We ran r2SCAN meta-GGA on defect complex of an oxygen vacancy and an added sulfur atom near the a-SiO2/a-InGaZnO4 heterointerface (distance from interface 1 into the amorphous InGaZnO4: 3.3 Å) (remark: one site in one model; a metastable level in HSE06; the glass itself may hold the carrier; the same calculation in HSE06 missed its lab check) and found that its (+1/0) charge transition level above the a-InGaZnO4 VBM is 0.47 eV.